Within HSE06 with spin–orbit coupling, mobile holes (h⁺) in Ga$_2$TeSe$_2$ (I4$_1$md) is found to have a maximum power factor divided by relaxation time at 300 K with a Seebeck coefficient magnitude of at least 100 μV/K of 2.5 ×10¹⁰ W/(m K² s).
Within HSE06 with spin–orbit coupling, electrons in Bi4TeS5 (C2/m) is found to have a thermopower S with 1e+18 carriers/cm³ at 900 K of -161 μV K⁻¹, a thermopower S with 1e+19 carriers/cm³ at 900 K of -208 μV K⁻¹ and a thermopower S with 1e+20 carriers/cm³ at 900 K of -154 μV K⁻¹.
KNdPdO$_3$ (C2/m) was studied in r²SCAN, where its ε$_∞$ equals 5.10, its ionic dielectric constant equals 7.80, its n equals 2.26, its n$_{max}$ − n$_{min}$ equals 0.523, its normal-incidence reflectance below the band gap equals 0.149 and its electronic polarisability equals 12.9 Å³ per formula unit.
Within r²SCAN, Cu2ZnSiSe2S2 (Fmm2) is found to have a volume per atom of 19.4 Å^3/atom.